the gas-phase protolysis Al(CH3CH(CH3)O)(CH3)2 + PH3 → Al(CH3CH(CH3)O)(CH3)(PH2) + CH4 | r²SCAN-D4//ωB97X-D3(BJ) (remark: the same calculation in ωB97M-V missed its lab check on activation energies) | enthalpy of activation at 298 K (singlet pathway, from separated reactants) 72.4 kJ/mol
H-passivated 4H-SiC(0001) with one H per top-layer Si atom, those unreacted Si-H bonds that were held in place (7 per cell) around the step Si-H* + MoO2Cl2 → Si-MoO2Cl* + HCl, slab model with a cell area of 1.0 nm² | finite-field PBEsol (remark: not checked against measurements; each bond is taken as a local mode) | ΣI_IR of their stretches (before the step, E ∥ surface normal) 87 km/mol